{"formula": "Heusler ScPd2Pb (100) surface", "case": "terminated by half a plane of Pd over ScPb", "xc": "r²SCAN", "surface energy [J/m^2]": 1.3}
{"formula": "Na2PdO3", "sg": "C2/m", "case": "(001) surface, ending in half a plane of Na over 3 O", "xc": "r²SCAN", "remark": "The ionisation energy lies outside the usual range, so it may be wrong", "surface energy [J/m^2]": 1.2}